According to vdW-DF-C09, Mg substituting for In in Sc3Zn2In [P4/mmm] (25% Mg) has a density of states within about 0.4 eV of the Fermi level of 0.784 states/eV per atom.

According to PBEsol, Ti5Ta [P-62m] has a density of states within about 0.4 eV of the Fermi level of 1.417 states/eV per atom.